We ran HSE06 on B19 VPt (Pmma) (-1.6% uniaxial strain along [010]) and found that its density of states N(E) averaged over approximately EF ± 0.2 eV is 0.737 states/eV per atom, its Fermi-surface average of vF is 4.292 10⁵ m/s, its strain-induced change in total energy is 5.896 meV per atom and its uniaxial normal stress (compression negative) is -8.670 GPa. When GaLi3 (Fm-3m) is calculated with PBEsol, the density of states N(E) averaged over approximately EF ± 0.2 eV is 0.389 states/eV per atom, the Fermi-surface average of vF is 8.217 10⁵ m/s, the direction-averaged ωp is 6.787 eV and the mean ρ0 × λ over crystal directions is 9.138 10⁻¹⁶ Ω m².